Calculated properties

Compound; Symmetry; Case; Method; Remark; Lowest resonance frequency in phonon scattering from the phase shifts, including broad resonances [THz]
4H-silicon carbide; -; As at the Si position, 4H polytype, quasi-cubic (k) Si site, charge +1; PBEsol (partly with r2SCAN force constants) + T-matrix; "not checked against measurements; the defect's scattering is probably a little low; a charged defect's resonance can depend on the cell's size"; 7.0
zinc-blende AlP; F-43m; In on Al's site, neutral; PBEsol (partly with r2SCAN force constants) + T-matrix; not checked against measurements; 2.3
ZnInGaO4 (indium gallium zinc oxide); R3m, #160; Na at the Ga position, ordered model, charge -2; HSE06 (partly with r2SCAN force constants) + T-matrix; "not checked against measurements; the defect's scattering is probably a little low; a charged defect's resonance can depend on the cell's size; the real, disordered material conducts heat much less well"; 2.4
zinc-blende Ge0.5Si0.5; F-43m, #216; Pt at the Ge position, ordered model, neutral; PBEsol (partly with r2SCAN force constants) + T-matrix; "not checked against measurements; rough, as its electronic state depends on the k-points; the real, disordered material conducts heat much less well; rough, as an atom is too loosely held to be harmonic; the force constants are rough"; 0.66
diamond cubic silicon; -; substitutional Fe, charge -1, 1 unpaired electron; r2SCAN + T-matrix; "not checked against measurements; leaves out scattering by the defect's spin or reorientation; rough, as its electronic state depends on the k-points"; 1.4
zinc-blende boron phosphide; F-43m, #216; La at the B position, charge +1, 1 unpaired electron, La relaxed off the site; r2SCAN + T-matrix; "not checked against measurements; leaves out scattering by the defect's spin or reorientation; rough, as its electronic state depends on the k-points; rough, as an atom is too loosely held to be harmonic"; 1.2
α-alumina; R-3c, #167; Li in an interstitial position, charge +1; HSE06 (partly with r2SCAN force constants) + T-matrix; "not checked against measurements; the defect's scattering is probably a little low; a charged defect's resonance can depend on the cell's size"; 11
beta-Si3N4; P63/m; interstitial B, charge +1; r2SCAN + T-matrix; "not checked against measurements; the defect's scattering is probably a little low; a charged defect's resonance can depend on the cell's size; this method makes the pure crystal's conductivity far too high"; 5.2
beta-Ga2O3; C2/m; Ce on Ga's site, octahedral Ga site, charge +1; r2SCAN + T-matrix; "not checked against measurements; the defect's scattering is probably a little low; a charged defect's resonance can depend on the cell's size"; 1.7
B4 zinc oxide; -; B in an interstitial position, charge +3; HSE06 (partly with r2SCAN force constants) + T-matrix; "not checked against measurements; the defect's scattering is probably a little low; a charged defect's resonance can depend on the cell's size; rough, as an atom is too loosely held to be harmonic"; 1.0
rock-salt magnesium oxide; -; P at the Mg position, charge +1; r2SCAN + T-matrix; "not checked against measurements; the defect's scattering is probably a little low; a charged defect's resonance can depend on the cell's size"; 6.3
wurtzite BeO; P63mc; In on Be's site, charge +1; r2SCAN + T-matrix; "not checked against measurements; the defect's scattering is probably a little low; a charged defect's resonance can depend on the cell's size"; 3.5
sphalerite zinc selenide; -; B at the Se position, charge -1, 2 unpaired electrons; PBEsol (partly with r2SCAN force constants) + T-matrix; "not checked against measurements; the defect's scattering is probably a little low; a charged defect's resonance can depend on the cell's size; leaves out scattering by the defect's spin or reorientation; from a small supercell, whose images affect the defect strongly"; 2.8
2H-aluminum nitride; -; B at the N position, charge -2; HSE06 (partly with r2SCAN force constants) + T-matrix; "not checked against measurements; the defect's scattering is probably a little low; a charged defect's resonance can depend on the cell's size; the change in the bonds probably reaches beyond the atoms calculated"; 4.0
zinc-blende indium phosphide; F-43m, #216; Cl at the P position, neutral, Cl relaxed off the site, like an interstitial beside a vacancy; r2SCAN + T-matrix; "not checked against measurements; rough, as an atom is too loosely held to be harmonic"; 1.2
cubic diamond (carbon); -; Fe in an interstitial position, charge -1, 1 unpaired electron; PBEsol (partly with r2SCAN force constants) + T-matrix; "not checked against measurements; leaves out scattering by the defect's spin or reorientation; rough, as its spin state depends on the k-points; sensitive to a small gap between the defect's levels"; 5.0
cubic BAs; F-43m; Ru on B's site, charge +1; r2SCAN + T-matrix; not checked against measurements; 3.2
zinc-blende aluminum antimonide; -; Si in an interstitial position, charge +2; r2SCAN + T-matrix; "not checked against measurements; the defect's scattering is probably a little low; a charged defect's resonance can depend on the cell's size"; 3.1
rutile germanium dioxide; -; B in an interstitial position, charge +3; HSE06 (partly with r2SCAN force constants) + T-matrix; "not checked against measurements; the defect's scattering is probably a little low; a charged defect's resonance can depend on the cell's size"; 6.2
wurtzite GaN; P63mc; Na on Ga's site, charge +1, 3 unpaired electrons; r2SCAN + T-matrix; "not checked against measurements; the defect's scattering is probably a little low; a charged defect's resonance can depend on the cell's size; leaves out scattering by the defect's spin or reorientation; the change in the bonds probably reaches beyond the atoms calculated; sensitive to a small gap between the defect's levels"; 3.7
zinc-blende gallium antimonide; -; Er at the Ga position, neutral, Er relaxed off the site, like an interstitial beside a vacancy; PBEsol (partly with r2SCAN force constants) + T-matrix; "not checked against measurements; from a small supercell, whose images affect the defect strongly; the host's gap nearly or wholly closes in this functional"; 1.1
bixbyite In2O3; Ia-3; C on O's site, charge +4, C relaxed off the site, like an interstitial beside a vacancy; r2SCAN + T-matrix; "not checked against measurements; the defect's scattering is probably a little low; a charged defect's resonance can depend on the cell's size; the change in the bonds probably reaches beyond the atoms calculated; rough, as an atom is too loosely held to be harmonic"; 2.2
monoclinic hafnium oxide; -; S at the O position, threefold O site, neutral, S relaxed off the site; HSE06 (partly with r2SCAN force constants) + T-matrix; "not checked against measurements; the host's anharmonic force constants fit less well than usual"; 5.6
zinc-blende gallium arsenide; -; Cr in an interstitial position, charge +1, 5 unpaired electrons; r2SCAN + T-matrix; "not checked against measurements; the defect's scattering is probably a little low; a charged defect's resonance can depend on the cell's size; leaves out scattering by the defect's spin or reorientation"; 3.5
zinc-blende aluminum arsenide; -; Hf at the Al position, charge +1; HSE06 (partly with r2SCAN force constants) + T-matrix; "not checked against measurements; the defect's scattering is probably a little low; a charged defect's resonance can depend on the cell's size"; 1.8